Simulation summary

1. YNi3Si (P4mm): r2SCAN permittivity at 633 nm (ε1) -8.3, permittivity at 633 nm (ε2) 20
2. MgCl2·12H2O (P21/c): r²SCAN+rVV10 quadrupole coupling size (Cl) 2.37 MHz, highest NQR line (Cl) 1.34 MHz
3. SrPtZn2 (Pnma): r2SCAN absorption of a small sphere in water (400 to 700 nm) 20 μm²/μm³, absorption of a small sphere in water (700 to 1350 nm) 5.8 μm²/μm³
4. C12H9CdCl2N3 (P-1): r²SCAN+rVV10 energy above hull 179 meV/atom, cohesive energy 5.06 eV/atom, density 2.15 g/cm³
5. Rh3IrPt2 (P4/mmm): HSE06 computed band gap 0.00 eV
6. Hf3Se (I-4): r2SCAN mean Bader basin volume (Hf) 19.1 Å³, mean Bader basin volume (Se) 22.6 Å³
7. fergusonite ytterbium niobate: r2SCAN electron mass (at 6° from c) 21 m_e
8. V2Pd8Al (C2/m): r2SCAN bulk modulus 175 GPa
9. DyCuAs2 (P4/nmm): r2SCAN mean Bader charge (Dy) 1.66 e, mean Bader charge (Cu) 0.11 e, mean Bader charge (As) -0.89 e
10. thorium nitride fluoride (ThNF) (R-3m): r2SCAN mean Bader charge (Th) 2.60 e, mean Bader charge (N) -1.76 e, mean Bader charge (F) -0.84 e
11. Ti4Sn(PO4)6 (R-3): r²SCAN+SOC valence spin splitting 0.00 meV, valence spin splitting coefficient α 0.00 eV Å, conduction spin splitting 0.00 meV, conduction spin splitting coefficient α 0.00 eV Å
12. Rb2SnTe5 (I4/mcm): HSE06 computed band gap 1.09 eV
13. ScHBrCl (P6_3mc): HSE06 computed least direct gap 3.95 eV, computed band gap with spin-orbit coupling 3.79 eV
14. EuGaSn (P6_3/mmc): r2SCAN sunlight absorbed by an opaque piece 48 %, daylight through a 10 nm film 18 %, width of hyperbolic range 0.00 eV, mean interband ε2 from 800 to 2500 nm 18
15. PuTeO5 (Pbcm): r²SCAN+rVV10 electrons per atom (filled shells, Pu 6d) 1.5, band centre from the valence band top (filled shells, Pu 6d) -3.86 eV, electrons per atom (filled shells, Pu 5f) 4.8, band centre from the valence band top (filled shells, Pu 5f) -1.77 eV, electrons per atom (filled shells, Te 5s) 1.4, band centre from the valence band top (filled shells, Te 5s) -8.01 eV
16. ZrSe2 (R-3m): r²SCAN+rVV10 bulk over shear modulus 1.96, longitudinal sound speed 3.24 km/s, transverse sound speed 1.79 km/s, mean sound speed 1.99 km/s, Debye temperature 199 K, minimum lattice thermal conductivity 0.43 W/(m K)